Calculated properties

When MgCu₂HfTe₄ (space group I4̄2m) is calculated with r2SCAN meta-GGA (remark: doubtful), the ⟨ε∞⟩ is 8.649 and the mean long-wavelength refractive index is 2.941.